DFT results

Task: estimate the PBE+D3(BJ) result for orthorhombic ReMoS3Se (Pmm2, #25).
Answer: maximum first-shell Se–neighbour separation r_max 2.541 Å

Q: What does DFT (PBEsol) give for monoclinic Sn2Ni3PdSi2 (Pm, #6) (-1% biaxial strain parallel to (001))?
A: The average volume per atom is 14.9 Å^3/atom.